First-principles data

* C on O's site with added F near the interface of amorphous Al2O3 on amorphous InGaZnO4, 1.2 Å into the amorphous InGaZnO4 from interface 1: HSE06 (remark: one site in one model; includes a wider rearrangement of the stack; its depth differs with its charge; not checked against measurements) dissociation energy for release of a free F atom, defect charge q = 0 in both initial and final states 3.87 eV